| Compound | System | Theory | Remark | Static electronic polarizability (αxx + αyy + αzz)/3 [Å^3] |
|---|---|---|---|---|
| gaseous HfCl2(NMe2)2 | name: dichlorobis(dimethylamido)hafnium | ωB97M-V without VV10//ωB97X-D3(BJ) | not checked against measurements | 20.6 |
| gaseous SnEtCl | name: chloro(ethyl)tin | ωB97M-V without VV10//ωB97X-D3(BJ) | not checked against measurements | 12.5 |
| gaseous Cu(O2CH) | name: (formato)copper | ωB97M-V without VV10//ωB97X-D3(BJ) | not checked against measurements | 5.69 |
| gaseous TiCl3(OtBu) | name: (tert-butoxo)trichlorotitanium | ωB97M-V without VV10//ωB97X-D3(BJ) | not checked against measurements | 20.0 |
| gaseous ZnCl2(AsH3) | name: (arsine)dichlorozinc | ωB97M-V without VV10//ωB97X-D3(BJ) | not checked against measurements | 13.0 |
| gaseous InFBr2 | name: dibromofluoroindium | ωB97M-V without VV10//ωB97X-D3(BJ) | not checked against measurements | 11.5 |
| gaseous BMeI | name: iodo(methyl)boron | ωB97M-V without VV10//ωB97X-D3(BJ) | not checked against measurements | 9.88 |
| gaseous SiF(NMe2) | name: (dimethylamido)fluorosilicon | ωB97M-V without VV10//ωB97X-D3(BJ) | not checked against measurements | 9.63 |
| gaseous SbOBr2 | name: dibromooxoantimony | ωB97M-V without VV10//ωB97X-D3(BJ) | not checked against measurements | 13.7 |
| gaseous IrCp(CO)(PH3) | name: carbonyl(cyclopentadienyl)(phosphine)iridium | ωB97M-V without VV10//ωB97X-D3(BJ) | not checked against measurements | 19.4 |
| gaseous Al(OAc)3 | name: tris(acetato)aluminium | ωB97M-V without VV10//ωB97X-D3(BJ) | not checked against measurements | 15.6 |
| gaseous GaH2(PH3) | name: dihydrido(phosphine)gallium | ωB97M-V without VV10//ωB97X-D3(BJ) | not checked against measurements | 11.4 |
| gaseous MoO2(Me-amd) | name: (N,N'-dimethylacetamidinato)dioxomolybdenum | ωB97M-V without VV10//ωB97X-D3(BJ) | not checked against measurements | 16.0 |
| gaseous SiH2(NSi2H6) | name: (disilylamido)dihydridosilicon | ωB97M-V without VV10//ωB97X-D3(BJ) | not checked against measurements | 13.6 |
| gaseous COI2 | name: diiodooxocarbon | ωB97M-V without VV10//ωB97X-D3(BJ) | not checked against measurements | 13.2 |
| gaseous SiH3(OEt) | name: ethoxysilane | ωB97M-V without VV10//ωB97X-D3(BJ) | not checked against measurements | 8.61 |
| gaseous TaF5(SMe2) | name: (dimethyl sulfide)pentafluorotantalum | ωB97M-V without VV10//ωB97X-D3(BJ) | not checked against measurements | 13.0 |
| gaseous TiCl(NMe2)2 | name: chlorobis(dimethylamido)titanium | ωB97M-V without VV10//ωB97X-D3(BJ) | not checked against measurements | 18.6 |
| gaseous SiOCl2 | name: dichlorooxosilicon | ωB97M-V without VV10//ωB97X-D3(BJ) | not checked against measurements | 7.94 |
| gaseous SbH2 | name: antimony dihydride | ωB97M-V without VV10//ωB97X-D3(BJ) | not checked against measurements | 6.85 |
| gaseous SbH2I | name: dihydridoiodoantimony | ωB97M-V without VV10//ωB97X-D3(BJ) | not checked against measurements | 11.9 |
| gaseous Se(OH)(OiPr) | name: hydroxo(isopropoxo)selenium | ωB97M-V without VV10//ωB97X-D3(BJ) | not checked against measurements | 11.3 |
| gaseous AlCl2(NC4H8) | name: dichloro(pyrrolidino)aluminium | ωB97M-V without VV10//ωB97X-D3(BJ) | not checked against measurements | 15.6 |
| gaseous BrF | name: bromine monofluoride | ωB97M-V without VV10//ωB97X-D3(BJ) | not checked against measurements | 3.60 |